Relaxed structures from a DFT study of these cases:
- N on Si's site with added H near the interface of SiO2 on Si(001) (model 2)
- N on Si's site near the interface of SiO2 on Si(001) (model 2)

They can include metastable forms and reference structures, such as a clean host or a free molecule. Learned potentials proposed many of the starting structures, and made any amorphous part.

A periodic cell (H7NO84Si166, charge +2), relaxed in r2SCAN:
258
Lattice="12.1738 0 0 0 12.1738 0 0.0833 -0.0539 29.9199" pbc="T T T"
H 12.115 8.197 0.052
Si 9.034 6.93 0.172
Si 4.111 5.273 0.648
Si 7.02 10.743 0.561
O 7.839 7.923 0.67
Si 0.934 0.409 0.831
O 8.594 5.561 0.918
Si 10.043 3.001 1.087
O 3.949 6.828 1.065
Si 11.144 7.747 1.066
H 3.533 1.234 1.154
Si 4.921 1.762 1.221
Si 0.005 4.081 1.21
O 2.052 11.43 1.157
Si 10.905 11.641 1.263
O 3.009 9.109 1.899
Si 7.324 8.835 1.952
Si 6.154 0.058 2.229
Si 8.734 4.593 2.233
Si 1.135 2.338 2.303
Si 4.751 3.774 2.352
Si 12.052 6.066 2.445
Si 3.568 7.658 2.419
Si 9.925 1.148 2.493
Si 10.995 9.645 2.461
Si 2.523 10.569 2.465
Si 6.744 4.276 3.543
Si 5.602 8.007 3.536
Si 9.045 9.186 3.635
Si 4.364 11.501 3.636
Si 7.939 0.658 3.655
Si 2.97 3.015 3.672
Si 1.804 6.675 3.687
Si 10.283 5.461 3.822
Si 0.641 10.218 3.831
Si 11.654 1.815 3.885
Si 6.147 6.128 4.916
Si 3.69 1.176 4.984
Si 7.32 2.481 5.005
Si 2.402 4.844 5.048
Si 4.958 9.722 5.046
Si 8.511 10.992 5.041
Si 9.66 7.351 5.06
Si 0.065 12.107 5.139
Si 10.981 3.66 5.169
Si 1.244 8.426 5.169
Si 4.302 5.478 6.314
Si 1.913 0.567 6.434
Si 5.5 1.831 6.367
Si 9.124 3.036 6.446
Si 7.881 6.702 6.426
Si 11.529 7.888 6.447
Si 3.116 9.096 6.426
Si 6.732 10.352 6.439
Si 10.359 11.545 6.428
Si 0.632 4.274 6.494
Si 4.9 3.666 7.732
Si 6.113 0.01 7.759
Si 9.761 1.201 7.792
Si 1.273 2.407 7.787
Si 8.523 4.876 7.792
Si 12.165 6.09 7.839
Si 3.704 7.265 7.758
Si 7.317 8.521 7.81
Si 10.977 9.732 7.802
Si 2.499 10.927 7.806
Si 7.935 0.581 9.134
Si 11.615 1.797 9.148
Si 3.093 3.043 9.137
Si 6.704 4.258 9.148
Si 1.862 6.712 9.139
Si 10.345 5.459 9.187
Si 5.489 7.891 9.159
Si 9.167 9.113 9.159
Si 0.64 10.349 9.166
Si 4.32 11.559 9.154
Si 3.693 1.203 10.51
Si 7.315 2.4 10.477
Si 10.999 3.617 10.512
Si 2.488 4.886 10.489
Si 6.132 6.094 10.537
Si 9.789 7.313 10.542
Si 1.266 8.529 10.532
Si 4.889 9.72 10.519
Si 8.544 10.936 10.511
Si 12.189 -0.013 10.566
Si 9.149 2.967 11.819
Si 0.675 4.271 11.847
Si 1.886 0.579 11.902
Si 5.515 1.799 11.877
Si 4.302 5.476 11.891
Si 7.963 6.741 11.898
Si 11.63 7.907 11.912
Si 3.074 9.153 11.917
Si 6.731 10.289 11.858
Si 10.325 11.551 11.927
Si 8.642 4.848 13.091
Si 1.312 2.454 13.189
Si 4.945 3.639 13.236
Si 6.046 12.076 13.19
Si 9.643 1.194 13.304
Si 0.137 6.087 13.264
Si 3.75 7.339 13.258
Si 7.385 8.575 13.335
Si 10.961 9.716 13.285
Si 2.412 10.925 13.355
Si 11.619 1.805 14.436
Si 6.815 4.433 14.449
Si 10.425 5.414 14.487
Si 3.132 3.041 14.61
Si 7.754 0.426 14.663
Si 2.006 6.69 14.657
Si 5.543 7.955 14.681
Si 0.528 10.34 14.72
Si 4.284 11.494 14.678
Si 9.221 9.131 14.768
O 6.935 1.431 15.727
Si 11.139 3.602 15.802
Si 6.544 6.246 15.922
Si 9.576 7.073 15.904
Si 12.006 0.089 15.96
Si 3.539 1.122 15.959
Si 2.866 4.926 16.013
Si 1.017 8.398 16.052
Si 7.149 2.99 16.212
Si 4.89 9.708 16.157
Si 8.543 10.98 16.169
O 8.064 6.644 16.504
Si 0.846 4.337 17.065
Si 10.013 0.403 17.231
Si 9.37 2.802 17.155
Si 1.663 0.607 17.283
N 5.759 3.399 17.261
Si 5.068 5.03 17.338
Si 11.528 7.096 17.308
Si 2.919 8.956 17.278
Si 6.751 10.206 17.571
Si 4.642 2.178 17.706
O 0.159 5.719 17.669
H 2.094 11.527 18.016
Si 1.741 2.662 18.512
O 3.424 2.774 18.632
O 9.342 3.623 18.601
O 5.742 1.255 18.758
O 11.16 7.6 18.794
O 3.003 8.461 18.804
O 10.607 10.129 18.772
O 4.9 5.335 18.947
Si 5.965 11.725 19.145
H 6.468 1.795 19.154
Si 10.654 11.674 19.277
O 6.401 7.333 19.405
Si 7.22 8.729 19.468
Si 10.379 8.753 19.579
O 4.494 11.314 19.623
O 8.802 8.431 19.658
O 12.139 11.982 19.872
O 1.067 2.881 19.976
Si 9.197 3.177 20.142
O 8.183 1.886 20.155
Si 5.404 6.297 20.162
Si 2.962 8.201 20.442
O 6.959 11.867 20.401
O 9.603 11.834 20.519
O 10.64 2.663 20.642
O 4.083 7.069 20.742
H 6.728 9.427 20.673
O 1.469 7.846 20.914
O 2.39 12.116 20.857
Si 8.274 0.456 20.959
O 11.114 8.887 20.997
Si 3.675 11.152 21.03
O 8.521 4.311 21.056
Si 12.167 2.75 21.191
O 3.327 9.589 21.157
Si 0.817 -0.022 21.255
O 6.204 5.526 21.357
Si 12.233 7.967 21.734
O 11.627 6.477 21.766
O 0.373 1.371 21.938
Si 7.314 4.593 22.129
O 0.069 3.961 22.213
O 0.609 10.966 22.287
O 4.601 11.541 22.271
H 8.222 0.595 22.41
O 6.628 3.185 22.575
Si 11.872 5.365 22.907
O 0.188 8.641 23.205
O 7.997 5.205 23.474
Si 12.192 10.215 23.585
O 4.915 1.508 23.655
O 0.964 5.856 23.75
O 10.583 5.316 23.844
O 10.664 10.717 23.775
Si 4.58 12.117 23.791
Si 6.061 2.579 23.991
O 3.103 11.87 24.391
Si 9.22 4.807 24.504
O 9.379 3.194 24.628
O 5.682 11.413 24.713
O 7.225 1.829 24.843
O 5.409 3.785 24.818
O 8.165 10.608 24.771
O 3.134 5.224 24.904
O 5.502 6.378 24.886
O 0.903 10.547 24.899
O 6.238 8.883 24.967
Si 9.679 11.098 25.012
O 9.593 0.55 25.146
Si 1.562 5.43 25.177
Si 8.754 1.918 25.405
Si 4.651 5.087 25.373
Si 6.698 10.369 25.395
Si 2.341 10.995 25.515
O 0.871 4.01 25.602
Si 5.935 7.587 25.869
O 3.233 9.711 25.918
O 9.048 5.492 25.959
O 1.267 6.644 26.207
O 10.278 10.229 26.228
O 2.869 2.517 26.379
Si 1.343 2.931 26.728
O 7.251 7.225 26.732
O 0.408 1.584 26.842
O 4.734 7.86 26.912
O 2.135 11.82 26.883
O 8.777 2.23 26.985
O 4.67 5.069 26.989
O 6.674 10.497 27.023
H 3.558 2.498 27.053
Si 8.176 6.004 27.233
Si 3.661 8.984 27.314
O 11.964 8.508 27.478
Si 1.036 7.438 27.602
Si 11.099 9.893 27.571
Si 0.873 0.257 27.686
O 7.235 4.755 27.683
O 11.999 11.214 27.855
O 5.359 2.862 28.032
O 2.354 8.311 27.983
O 1.23 3.696 28.129
Si 5.693 4.457 28.066
O 5.47 0.255 28.277
O 4.399 10.016 28.333
Si 5.812 10.832 28.388
O 9.267 0.16 28.492
Si 8.856 1.728 28.51
O 9.065 6.551 28.482
O 0.839 6.266 28.721
O 9.979 9.798 28.762
Si 5.829 1.653 29.02
O 1.259 0.754 29.181
O 7.423 1.83 29.242
Si 1.283 4.792 29.293
O 9.844 2.652 29.396
O 5.423 5.113 29.509
Si 9.375 11.106 29.587
O 2.829 4.794 29.813

A periodic cell (H7NO84Si166, charge +2), relaxed in r2SCAN:
258
Lattice="12.1738 0 0 0 12.1738 0 0.0833 -0.0539 29.9199" pbc="T T T"
H 12.115 8.216 0.063
Si 9.037 6.94 0.174
Si 4.114 5.276 0.65
Si 7.023 10.75 0.567
O 7.84 7.929 0.673
Si 0.935 0.416 0.83
O 8.599 5.568 0.916
Si 10.047 3.009 1.09
O 3.94 6.83 1.065
Si 11.144 7.758 1.072
H 3.533 1.239 1.154
Si 4.921 1.767 1.223
Si 0.008 4.089 1.222
O 2.052 11.437 1.157
Si 10.907 11.649 1.266
O 3.007 9.115 1.898
Si 7.324 8.841 1.955
Si 6.154 0.065 2.232
Si 8.735 4.6 2.232
Si 1.136 2.343 2.306
Si 4.752 3.779 2.355
Si 3.565 7.663 2.418
Si 9.925 1.156 2.495
Si 12.052 6.076 2.451
Si 10.993 9.654 2.466
Si 2.523 10.575 2.465
Si 6.744 4.284 3.542
Si 5.599 8.014 3.534
Si 9.043 9.195 3.638
Si 4.363 11.508 3.636
Si 7.938 0.668 3.656
Si 2.97 3.021 3.673
Si 1.804 6.684 3.69
Si 10.28 5.47 3.823
Si 0.641 10.226 3.832
Si 11.653 1.822 3.887
Si 6.144 6.135 4.914
Si 3.689 1.183 4.985
Si 7.318 2.49 5.005
Si 2.4 4.851 5.048
Si 4.956 9.728 5.045
Si 8.508 11.001 5.041
Si 9.657 7.359 5.061
Si 0.063 12.115 5.14
Si 10.979 3.668 5.168
Si 1.242 8.435 5.17
Si 4.3 5.486 6.313
Si 1.911 0.575 6.434
Si 5.498 1.839 6.367
Si 9.122 3.046 6.445
Si 7.876 6.713 6.424
Si 11.526 7.896 6.446
Si 3.114 9.105 6.426
Si 6.728 10.362 6.437
Si 10.357 11.554 6.427
Si 0.629 4.283 6.493
Si 4.897 3.674 7.731
Si 6.109 0.02 7.759
Si 9.758 1.21 7.789
Si 1.269 2.416 7.785
Si 8.518 4.887 7.789
Si 12.161 6.099 7.837
Si 3.7 7.273 7.756
Si 7.313 8.532 7.808
Si 10.973 9.741 7.799
Si 2.496 10.935 7.805
Si 7.933 0.59 9.13
Si 11.61 1.808 9.145
Si 3.089 3.052 9.134
Si 6.7 4.267 9.146
Si 1.858 6.722 9.137
Si 10.338 5.473 9.182
Si 5.484 7.903 9.153
Si 9.163 9.126 9.157
Si 0.635 10.356 9.162
Si 4.315 11.57 9.153
Si 3.686 1.214 10.51
Si 7.312 2.408 10.473
Si 10.988 3.63 10.505
Si 2.482 4.894 10.486
Si 6.128 6.106 10.53
Si 9.786 7.328 10.539
Si 1.261 8.538 10.531
Si 4.882 9.73 10.513
Si 8.541 10.948 10.509
Si 12.183 -0.005 10.557
Si 9.145 2.972 11.818
Si 0.661 4.286 11.838
Si 6.722 10.302 11.849
Si 1.874 0.588 11.896
Si 5.514 1.805 11.871
Si 4.299 5.489 11.882
Si 7.958 6.754 11.89
Si 11.625 7.922 11.915
Si 3.066 9.17 11.914
Si 10.325 11.561 11.924
Si 8.643 4.863 13.079
Si 1.282 2.464 13.172
Si 4.947 3.651 13.219
Si 3.742 7.351 13.247
Si 6.035 12.082 13.188
Si 9.641 1.197 13.304
Si 0.123 6.096 13.263
Si 7.384 8.591 13.322
Si 10.964 9.733 13.291
Si 2.405 10.941 13.356
Si 6.824 4.43 14.442
Si 11.609 1.811 14.451
Si 10.418 5.41 14.494
Si 3.115 3.045 14.558
Si 1.989 6.728 14.649
Si 7.754 0.417 14.651
Si 5.529 7.993 14.663
Si 0.527 10.367 14.735
Si 4.264 11.528 14.682
Si 9.216 9.145 14.758
O 6.935 1.44 15.689
Si 11.108 3.596 15.828
Si 3.528 1.183 15.942
Si 6.56 6.285 15.872
Si 9.577 7.087 15.888
Si 12.004 0.111 15.995
Si 2.816 4.921 15.952
Si 1.01 8.425 16.071
Si 4.884 9.734 16.149
Si 7.164 2.981 16.209
Si 8.523 10.969 16.169
O 8.06 6.661 16.496
Si 0.827 4.338 17.067
Si 5.048 4.995 17.142
Si 9.349 2.768 17.195
N 5.747 3.407 17.2
Si 9.997 0.374 17.257
Si 1.683 0.653 17.294
Si 11.516 7.106 17.304
Si 2.926 8.975 17.283
Si 6.722 10.231 17.57
Si 4.692 2.128 17.713
O 0.175 5.741 17.65
H 2.145 11.583 18.02
Si 1.791 2.712 18.527
O 5.614 1.167 18.632
O 3.485 2.906 18.613
O 9.282 3.572 18.637
O 11.1 7.548 18.796
O 3.023 8.459 18.808
O 10.578 10.077 18.775
O 4.828 5.219 18.993
Si 5.936 11.818 19.098
H 4.273 4.441 19.257
O 6.326 7.254 19.31
Si 10.642 11.619 19.297
Si 7.153 8.69 19.396
O 8.732 8.377 19.628
Si 10.313 8.703 19.576
O 4.545 11.195 19.652
O 12.149 11.935 19.84
O 1.206 2.966 20.023
Si 9.25 3.178 20.203
Si 5.4 6.311 20.227
O 6.995 11.857 20.317
O 8.352 1.86 20.386
Si 2.933 8.202 20.441
O 10.77 2.837 20.611
H 6.628 9.318 20.626
O 9.63 11.749 20.565
O 4.038 7.024 20.737
O 2.411 12.059 20.837
O 1.429 7.85 20.87
Si 8.283 0.37 21.002
O 11.036 8.816 21.004
Si 3.709 11.106 21.034
O 8.543 4.343 21.075
Si 0.096 2.796 21.206
O 3.328 9.545 21.209
Si 0.835 12.126 21.218
O 6.203 5.522 21.378
Si 12.2 7.94 21.72
O 11.66 6.425 21.767
O 0.411 1.363 21.874
Si 7.345 4.584 22.152
O 0.204 3.939 22.308
O 0.591 10.961 22.268
O 4.609 11.519 22.288
H 8.156 0.347 22.457
O 6.635 3.195 22.594
Si 11.916 5.347 22.939
O 0.174 8.633 23.179
O 8.008 5.214 23.495
Si 12.189 10.207 23.569
O 4.918 1.506 23.655
O 10.602 5.283 23.842
O 0.967 5.909 23.799
O 10.665 10.71 23.778
Si 4.586 12.112 23.797
Si 6.065 2.573 24.002
O 3.108 11.87 24.398
Si 9.237 4.8 24.517
O 9.378 3.187 24.637
O 5.686 11.42 24.733
O 5.412 3.781 24.83
O 8.169 10.599 24.781
O 7.225 1.822 24.856
O 3.142 5.221 24.914
O 5.503 6.38 24.891
O 0.911 10.529 24.878
O 6.234 8.886 24.973
Si 9.683 11.091 25.017
O 9.595 0.542 25.158
Si 1.577 5.446 25.208
Si 8.754 1.91 25.413
Si 4.66 5.085 25.384
Si 6.702 10.37 25.403
Si 2.339 10.988 25.511
O 0.877 4.026 25.617
Si 5.937 7.589 25.875
O 3.231 9.708 25.928
O 9.072 5.493 25.969
O 1.302 6.651 26.25
O 10.286 10.221 26.232
O 2.868 2.529 26.409
Si 1.339 2.942 26.743
O 7.26 7.224 26.726
O 0.406 1.593 26.846
O 4.741 7.865 26.925
O 2.121 11.817 26.875
O 8.777 2.23 26.993
O 4.683 5.077 26.999
O 6.686 10.493 27.032
H 3.557 2.519 27.082
Si 8.188 6.009 27.236
Si 3.669 8.992 27.326
O 11.977 8.516 27.496
Si 1.052 7.452 27.635
Si 11.102 9.897 27.579
Si 0.869 0.263 27.685
O 7.248 4.761 27.689
O 11.992 11.225 27.863
O 5.37 2.871 28.04
O 2.367 8.329 28.015
O 1.206 3.708 28.142
Si 5.707 4.465 28.075
O 5.489 0.263 28.277
O 4.408 10.03 28.338
Si 5.824 10.839 28.392
O 9.265 0.164 28.499
Si 8.86 1.733 28.518
O 9.073 6.564 28.484
O 0.849 6.281 28.755
O 9.979 9.801 28.768
Si 5.839 1.66 29.027
O 1.264 0.759 29.18
O 7.431 1.843 29.257
Si 1.286 4.798 29.309
O 9.855 2.656 29.398
O 5.433 5.122 29.517
Si 9.376 11.11 29.593
O 2.839 4.785 29.808

A periodic cell (H7NO84Si166, charge +2), relaxed in r2SCAN:
258
Lattice="12.1738 0 0 0 12.1738 0 0.0833 -0.0539 29.9199" pbc="T T T"
H 12.114 8.214 0.06
Si 9.032 6.935 0.168
Si 4.114 5.279 0.649
Si 7.021 10.747 0.568
O 7.838 7.927 0.67
Si 0.933 0.414 0.83
O 8.595 5.566 0.916
Si 10.042 3.006 1.087
O 3.954 6.835 1.067
Si 11.141 7.755 1.066
H 3.533 1.239 1.159
Si 4.922 1.766 1.223
Si 0.003 4.085 1.218
O 2.052 11.437 1.157
Si 10.905 11.647 1.265
O 3.01 9.116 1.898
Si 7.324 8.839 1.954
Si 6.154 0.064 2.233
Si 8.733 4.599 2.232
Si 1.135 2.343 2.304
Si 4.752 3.779 2.353
Si 12.051 6.074 2.446
Si 3.569 7.665 2.418
Si 9.925 1.155 2.494
Si 10.993 9.651 2.463
Si 2.523 10.575 2.465
Si 6.744 4.284 3.543
Si 5.601 8.015 3.537
Si 9.043 9.193 3.637
Si 4.363 11.508 3.637
Si 7.938 0.667 3.656
Si 2.97 3.022 3.671
Si 1.804 6.683 3.686
Si 10.28 5.47 3.822
Si 0.64 10.225 3.83
Si 11.653 1.822 3.886
Si 6.146 6.135 4.915
Si 3.69 1.184 4.984
Si 7.319 2.49 5.005
Si 2.401 4.852 5.047
Si 4.958 9.73 5.047
Si 8.51 11 5.04
Si 9.659 7.359 5.06
Si 0.064 12.115 5.139
Si 10.98 3.669 5.168
Si 1.243 8.434 5.168
Si 4.301 5.487 6.313
Si 1.912 0.576 6.433
Si 5.5 1.84 6.367
Si 9.123 3.046 6.446
Si 7.878 6.713 6.425
Si 11.527 7.897 6.446
Si 3.115 9.106 6.425
Si 6.73 10.363 6.438
Si 10.358 11.554 6.426
Si 0.631 4.284 6.493
Si 4.899 3.675 7.731
Si 6.112 0.021 7.76
Si 9.759 1.21 7.79
Si 1.272 2.417 7.785
Si 8.52 4.887 7.791
Si 12.164 6.1 7.838
Si 3.702 7.275 7.756
Si 7.316 8.533 7.809
Si 10.975 9.742 7.8
Si 2.498 10.936 7.805
Si 7.934 0.591 9.133
Si 11.613 1.809 9.144
Si 3.091 3.054 9.134
Si 6.702 4.269 9.148
Si 1.861 6.724 9.138
Si 10.34 5.474 9.183
Si 5.487 7.905 9.155
Si 9.165 9.127 9.159
Si 0.638 10.358 9.164
Si 4.318 11.57 9.153
Si 3.691 1.216 10.509
Si 7.315 2.41 10.476
Si 10.991 3.631 10.504
Si 2.486 4.896 10.486
Si 6.131 6.108 10.531
Si 9.789 7.329 10.541
Si 1.265 8.541 10.532
Si 4.886 9.732 10.517
Si 8.541 10.948 10.513
Si 12.187 -0.002 10.56
Si 9.148 2.976 11.819
Si 0.664 4.288 11.835
Si 1.88 0.592 11.897
Si 5.515 1.808 11.876
Si 4.303 5.491 11.883
Si 7.961 6.757 11.892
Si 11.63 7.924 11.916
Si 3.071 9.168 11.917
Si 6.724 10.303 11.858
Si 10.327 11.563 11.925
Si 8.642 4.865 13.08
Si 1.292 2.47 13.171
Si 4.955 3.657 13.224
Si 6.038 12.087 13.196
Si 9.641 1.199 13.305
Si 0.131 6.098 13.263
Si 3.748 7.35 13.253
Si 7.383 8.588 13.331
Si 10.965 9.734 13.291
Si 2.41 10.943 13.354
Si 11.615 1.814 14.443
Si 6.826 4.446 14.448
Si 10.418 5.423 14.486
Si 3.116 3.076 14.563
Si 7.756 0.424 14.662
Si 1.997 6.717 14.653
Si 5.535 7.977 14.676
Si 0.534 10.365 14.73
Si 4.269 11.517 14.689
Si 9.218 9.149 14.761
O 6.942 1.45 15.706
Si 11.112 3.605 15.808
Si 3.517 1.192 15.922
Si 6.552 6.271 15.91
Si 9.576 7.093 15.891
Si 11.999 0.108 15.985
Si 2.866 4.941 15.986
Si 1.02 8.423 16.061
Si 7.182 2.999 16.208
Si 4.897 9.725 16.16
Si 8.526 10.973 16.176
O 8.066 6.663 16.5
Si 0.832 4.372 17.022
Si 9.37 2.78 17.192
N 5.767 3.404 17.214
Si 10.002 0.382 17.258
Si 1.683 0.642 17.281
Si 5.083 5.023 17.296
Si 11.52 7.121 17.298
Si 2.939 8.946 17.279
Si 4.774 2.08 17.644
O 0.17 5.748 17.642
Si 6.741 10.207 17.584
H 2.149 11.621 18.066
Si 1.646 2.696 18.488
O 5.619 1.13 18.622
O 3.469 2.85 18.648
O 9.336 3.582 18.637
O 11.129 7.572 18.792
O 3.01 8.456 18.807
O 10.605 10.098 18.779
O 4.84 5.226 18.952
H 3.797 3.647 19.133
Si 5.942 11.78 19.11
O 6.36 7.265 19.335
Si 10.647 11.639 19.304
Si 7.177 8.68 19.427
O 8.765 8.392 19.636
Si 10.341 8.722 19.579
O 4.541 11.177 19.655
O 12.148 11.975 19.856
O 1.149 2.958 20.003
Si 5.386 6.248 20.143
Si 9.24 3.166 20.196
O 8.319 1.855 20.317
O 6.979 11.849 20.344
Si 2.949 8.171 20.442
O 10.738 2.772 20.65
H 6.668 9.34 20.646
O 9.621 11.762 20.56
O 4.053 7.006 20.711
O 2.416 12.048 20.839
O 1.443 7.824 20.879
Si 8.274 0.387 20.99
O 11.07 8.838 21.002
Si 3.708 11.082 21.04
O 8.545 4.325 21.073
Si 0.068 2.783 21.226
O 3.322 9.525 21.21
Si 0.845 12.13 21.233
O 6.194 5.492 21.336
Si 12.217 7.94 21.722
O 11.644 6.437 21.769
O 0.448 1.371 21.902
Si 7.321 4.578 22.127
O 0.182 3.95 22.295
O 0.588 10.964 22.276
O 4.606 11.498 22.294
H 8.168 0.408 22.447
O 6.631 3.178 22.581
Si 11.894 5.356 22.937
O 0.186 8.632 23.184
O 7.985 5.206 23.477
O 4.913 1.495 23.646
Si 12.187 10.203 23.574
O 10.579 5.284 23.835
O 0.948 5.906 23.798
O 10.66 10.702 23.778
Si 4.581 12.103 23.798
Si 6.057 2.567 23.99
O 3.102 11.864 24.398
Si 9.21 4.798 24.501
O 9.363 3.185 24.627
O 5.679 11.417 24.74
O 5.398 3.775 24.814
O 8.162 10.593 24.779
O 7.213 1.819 24.854
O 3.131 5.22 24.904
O 5.497 6.375 24.889
O 0.903 10.532 24.885
O 6.225 8.882 24.976
Si 9.676 11.088 25.013
O 9.586 0.54 25.148
Si 1.567 5.444 25.204
Si 8.744 1.907 25.406
Si 4.649 5.08 25.372
Si 6.697 10.364 25.405
Si 2.333 10.987 25.514
O 0.869 4.025 25.618
Si 5.926 7.583 25.875
O 3.222 9.705 25.932
O 9.048 5.49 25.955
O 1.297 6.652 26.245
O 10.279 10.224 26.233
O 2.862 2.518 26.391
Si 1.338 2.939 26.738
O 7.245 7.222 26.733
O 0.401 1.594 26.848
O 4.727 7.855 26.922
O 2.118 11.817 26.878
O 8.775 2.226 26.986
O 4.67 5.064 26.988
O 6.684 10.489 27.035
H 3.556 2.509 27.06
Si 8.175 6.003 27.23
Si 3.66 8.986 27.328
O 11.97 8.516 27.493
Si 1.043 7.45 27.632
Si 11.097 9.897 27.578
Si 0.865 0.263 27.686
O 7.236 4.752 27.683
O 11.988 11.224 27.863
O 5.357 2.863 28.036
O 2.359 8.324 28.018
O 1.226 3.704 28.14
Si 5.694 4.457 28.066
O 5.481 0.256 28.28
O 4.405 10.02 28.339
Si 5.819 10.833 28.393
O 9.261 0.162 28.498
Si 8.855 1.731 28.512
O 9.064 6.553 28.479
O 0.836 6.276 28.747
O 9.976 9.8 28.768
Si 5.832 1.656 29.023
O 1.259 0.758 29.181
O 7.425 1.841 29.248
Si 1.282 4.797 29.306
O 9.847 2.655 29.396
O 5.423 5.117 29.508
Si 9.373 11.109 29.592
O 2.829 4.798 29.823
